ZnO(101̄0)-supported Cu_2 (clean surface, wurtzite phase) (lowest form found, unreacted with the surface) was studied in PBEsol (remark: the same calculation in r2SCAN+rVV10 missed its lab check), where its island binding energy per atom with respect to well-separated adatoms (> 0 if bound) equals 0.66 eV, its energy cost of splitting off one atom as an isolated adatom equals 1.32 eV, its ΔE per atom relative to bulk metal equals 1.49 eV and its per-atom atomisation energy of the adsorbed cluster into gas-phase atoms, leaving the clean slab equals 2.59 eV.